| Compound | Space group | Theory | Hyperbolic bandwidth [eV] | C*ab | Color coordinate L* | red–green coordinate a* | b* (yellowness/blueness) | Smallest principal value of ħω_p [eV] |
|---|---|---|---|---|---|---|---|---|
| Ba₃La₂Ge₂S₄ | R3̄m, No. 166 | r2SCAN+rVV10 | 0.00 | 3 | 55 | 3 | 1 | 2.27 |